Computed values

BiIn$_{4}$AuNi$_{6}$ in P-6m2, hexagonal, Sn at the In position (Sn$_{\mathrm{In}}$) (site 2 of 3), sublattice concentration 1/12; DFT (r2SCAN); density of states N(E) averaged over approximately E$_{F}$ ± 0.4 eV 0.519 states/eV per atom
neodymium oxybromide in P4/nmm, tetragonal; HSE06+SOC; theoretical electronic band gap 3.95 eV
nickel polonide in P6$_{3}$/mmc, hexagonal, neutral missing Po atom (v$_{\mathrm{Po}}$), supercell of 32 atoms; DFT (r2SCAN); mean radial shift ⟨Δr⟩ of the defect's first neighbours (negative if inward) 0.117 Å; maximum host-atom displacement Δr$_{max}$ 0.146 Å
Ni$_{4}$Sr$_{3}$Sb$_{4}$ in I-42m, tetragonal, neutral Ni-on-Sb antisite (Ni$_{\mathrm{Sb}}$), 33 atoms per supercell, pure elements as reference; hybrid DFT (HSE06) (remark: doubtful: it includes the strain energy of another functional's geometry); E$_{f}$ 2.65 eV
HfSn2S3Se3 in R3, sheet, 1 layer; r2SCAN+D3(BJ)-ATM; formation energy per atom -0.79 eV/atom
Al5As3Se3 in Pm, neutral As interstitial, 33-atom cell; DFT-PBEsol (remark: doubtful: the moment doesn't fit the electron count, so bands are partly filled on this k-mesh); total spin moment m$_{s}$ of the cell 0.833 μ_B; highest spin moment of any atom 0.156 μ_B
BaNiO2 in Cmcm, (100) surface, 11.3 Å film; DFT (r2SCAN); E$_{vac}$ − E$_{CBM}$ 2.52 eV
CoMo$_{5}$Ta$_{6}$ in Immm, orthorhombic; DFT (r2SCAN); volume 16.2 Å^3/atom